{"formula": "(101̄0)-oriented MoCrC₂ surface", "sg": "P3̄m1, #164", "case": "thickness t = 4.9 Å", "xc": "DFT-r2SCAN", "remark": "doubtful", "calculated Eg [eV]": 0.0}
{"formula": "(010)-oriented Ge₂STe surface", "sg": "Cm, #8", "case": "thickness t = 6.0 Å", "xc": "HSE03", "remark": "doubtful: the cells may differ in a second way, such as a distortion that only some of them made, so their differences needn't come from the stated change", "calculated Eg [eV]": 0.9}
{"formula": "fluorite-type PtAl2", "sg": "Fm-3m", "case": "(110) surface, 8.4 Å film", "xc": "PW91", "calculated Eg [eV]": 0.0, "measured": "bulk PtAl2 (Fm-3m): band gap 0 eV (a metal, no gap)"}
{"formula": "(111)-oriented L12 CuAu₃ surface", "case": "thickness t = 4.6 Å", "xc": "DFT-r2SCAN", "calculated Eg [eV]": 0.0, "measured": "bulk CuAu3 (ordered L1_2, Pm-3m): band gap 0 eV (metallic, no gap)"}